Computed values

TaMoN in P4/nmm | r2SCAN | Allen-Dynes logarithmic average frequency ω_ln calculated with the r2SCAN functional: 21.8 meV | clean-limit London penetration depth (r2SCAN): 42 nm | ξ_0 (clean limit, r2SCAN): 1601 nm | Fermi-surface variation of the superconducting energy gap Δ calculated with r2SCAN: 257 % | r2SCAN-calculated λ × mean-squared phonon energy: 385 meV²
Ti₂ZnN in Cmcm | r2SCAN | Allen-Dynes logarithmic average frequency ω_ln calculated with the r2SCAN functional: 24.1 meV | clean-limit London penetration depth (r2SCAN): 77 nm | ξ_0 (clean limit, r2SCAN): 336 nm | r2SCAN-calculated λ × mean-squared phonon energy: 540 meV²
TiZn₂In in P4/mmm | r2SCAN | Allen-Dynes logarithmic average frequency ω_ln calculated with the r2SCAN functional: 16.9 meV | r2SCAN-calculated λ × mean-squared phonon energy: 81 meV²